With r²SCAN, we obtain for Y2ScAl3 in P4/mmm an Y-4d N(E_F) per eV per Y atom of 0.47, a Sc-3d N(E_F) per eV per Sc atom of 0.65 and an Al-3p N(E_F) per eV per Al atom of 0.15.
With r²SCAN, we obtain for Sn2Ge2O7 in P-1 a stiffness matrix element C44 of 26.4 GPa, a stiffness matrix element C55 of 40.5 GPa, a stiffness matrix element C66 of 32.2 GPa, a stiffness matrix element C14 of -1.0 GPa, a stiffness matrix element C15 of 1.8 GPa and a stiffness matrix element C16 of -5.6 GPa.
Calculations on ordered CaSe0.75S0.25 in P2/c with r2SCAN+rVV10 yield an E_hull of 6 meV atom⁻¹, an atomisation energy per atom of 4.87 eV per atom and a crystal density of 3.56 g/cm³.
Calculations on Rb2K3AuP2 in P63/mmc with r2SCAN+rVV10 yield a zz component of the Rb electric-field-gradient tensor in its principal axis system of -1.26 ×10²¹ V/m², an EFG asymmetry parameter η at the Rb site of 0.00, a Rb quadrupolar coupling constant C_Q (absolute value) of 4.07 MHz, a highest zero-field quadrupole resonance frequency of the Rb nuclei of 2.04 MHz, a zz component of the P electric-field-gradient tensor in its principal axis system of 2.47 ×10²¹ V/m² and an EFG asymmetry parameter η at the P site of 0.00.
With r2SCAN+rVV10, we obtain for C9H10Cl2N2 in P-1 a Cl 3p orbital occupancy per atom of 5.7 and an occupied Cl 3p band center relative to the valence band maximum of -0.74 eV.
Calculations on BaAuZnGe2 in I-4m2 with r²SCAN yield a Ge 4s orbital occupancy per atom of 1.7, an occupied Ge 4s band center relative to the Fermi level of -8.47 eV, a Ge 4p orbital occupancy per atom of 3.5 and an occupied Ge 4p band center relative to the Fermi level of -2.85 eV.
With r²SCAN, we obtain for Na3Ca2AuO6 in C2/m a calculated SOC-corrected minimum direct gap of 2.10 eV.
With r²SCAN, we obtain for Zr6RhTe2 in P-62m a mean Bader basin volume V_Bader of Zr of 18.1 Å3, a mean Bader basin volume V_Bader of Rh of 26.3 Å3 and a mean Bader basin volume V_Bader of Te of 30.4 Å3.
With r²SCAN, we obtain for BaSr4Pt in C2/c a minimum Sr–Pt interatomic distance of 2.98 Å and a minimum Ba–Sr interatomic distance of 4.39 Å.
Calculations on Ba2AsI in R-3m with r2SCAN+rVV10 yield an average Ba Bader charge of 1.35 e, an average As Bader charge of -1.88 e and an average I Bader charge of -0.83 e.
Calculations on C13H12O2 in P-1 with r2SCAN+rVV10 yield a minimum H–O interatomic distance of 0.98 Å, a minimum C–H interatomic distance of 1.08 Å, a minimum C–O interatomic distance of 1.24 Å and a closest C–C contact distance of 1.35 Å.
Calculations on BaDy2CoO5 in Immm with r2SCAN+U yield a minimum Co–O interatomic distance of 1.87 Å, a minimum Dy–O interatomic distance of 2.24 Å and a minimum Ba–O interatomic distance of 2.89 Å.
With r²SCAN, we obtain for Hf3Fe4Al in P4/mmm a D(E_F) of 0.32 per eV per atom.
Calculations on CH3NdO7S in P43 with HSE06 (remark: 4f levels left out) yield a calculated E_g^dir of 6.45 eV.
Calculations on Ag2CuTeS4 in I-4 with r²SCAN yield an avg. Im ε_inter for λ from 800 to 2500 nm of 5.3.
With r²SCAN, we obtain for Ag4AuGa4 in I4/mmm a closest Ag–Ag contact distance of 2.85 Å, a minimum Ag–Ga interatomic distance of 2.88 Å and a minimum Au–Ga interatomic distance of 2.89 Å.